ordered ZnSn0.5Ge0.5As2 (100) surface in I-4, no. 82, 8.6 Å thin film; BEEF-vdW; calculated energy band gap: 0.3 eV
Cr4 Mo3 (110) surface in I4/mmm, no. 139, 6.3 Å thin film; HISS; calculated energy band gap: 0.0 eV